Al7P6As (Imm2); DD-RSH-CAM; computed largest energy gap near the Fermi level 2.344 eV; computed gap between the highest occupied and lowest unoccupied levels 2.344 eV
Ba₂AlSiP (P2₁/m); DFT-HSE06; E_f -0.7 eV atom⁻¹
BaPdZn2 (Cmcm); DFT-r2SCAN; electronic density of states near the Fermi level (within about 0.2 eV) 0.441 states/eV per atom
Sc₄Co₃RuC₈ (I-42m); SevenNet-0 (machine-learned potential); speed of sound (shear waves, polycrystal) 3.362 km/s; elastic Debye temperature θ_D 512.8 K
K₂AuCoO₄ (Amm2), (010) face, 8.8-Å-thick slab; DFT-PBEsol; surface formation energy 0.2 J/m^2
Hf₄RuRh₃ (I4/mmm), (100) face, 11.3-Å-thick slab; r2SCAN+SOC; electronic density of states near the Fermi level (within about 0.2 eV) 0.568 states/eV per atom
HfZr3SeTe7 (Pm), neutral Te vacancy (site 2 of 7), 24-atom cell, from the pure elements; r2SCAN+SOC (remark: doubtful: it includes the strain energy of another functional's geometry); defect formation energy 3.1 eV
SiN2 (Pa-3), Ru substituting for Si, 25% Ru; LAK (remark: doubtful: the moment doesn't fit the electron count, so bands are partly filled on this k-mesh); total magnetization of the cell 1.888 μB; max. atomic spin moment m_s 1.426 μB
CaThBr₆ (Pmma), nanosheet, thickness 1 layer; HSE06+D3(BJ) (remark: doubtful: a label or description may not fit the structure that was computed); computed minimum direct band gap 3.274 eV
Ga₅Al₂Sb₇ (I-4m2), antimony-site tin (site 4 of 4), 14.3% Sn substitution; DFT-r2SCAN (remark: doubtful: the k-mesh, or the interpolation on it, may be too coarse); ⟨d⟩ from the doped site to its 4 NNs 2.693 Å
In2Al5As6Sb (R3m); AM05 (remark: doubtful: it includes the strain energy of another functional's geometry); E_f -0.3 eV atom⁻¹
Sc₂Te₃ (scandium(III) telluride) (C2/m), (010) face, 12.2-Å-thick slab; r2SCAN+SOC; ionization potential (IP) 4.9 eV